DFT results

fragmentation of surface-bound Ru(CH2CHCHCH2)(CO)3 into surface-bound Ru(CO)3 and CH2CHCHCH2 on the (0001) face of ruthenium initially covered by 1.9 CH2CHCHCH2/nm², lateral cell area: 1.59 nm² / harmonic transition-state theory on RPBE//rev-vdW-DF2 (remark: may be too fast, as any rise to the separated fragments isn't counted) / common logarithm of the reaction probability per surface collision from the gas phase at 300 °C, layer blocking not included: -6.1
CH3OH* → CH3O* + H*, Ir(111), 2.5 Me-amd nm⁻² precoverage, 1.61 nm² cell, Me-amd: N,N'-dimethylacetamidinate / harmonic transition-state theory on r2SCAN+rVV10//rev-vdW-DF2 (remark: the same calculation in rev-vdW-DF2 missed its lab check on clean surfaces' barriers; any barrier to entering the layer is left out) / common logarithm of the reaction probability per surface collision from the gas phase at 300 °C, layer blocking not included: -1.9